{"formula": "HfTi₃Se₈", "sg": "P1", "xc": "MS0", "remark": "doubtful: it includes the strain energy of another functional's geometry", "excess enthalpy over a mechanical mixture of Pca21 HfSe₂ and Pca21 TiSe₂ [meV/atom]": 6.851}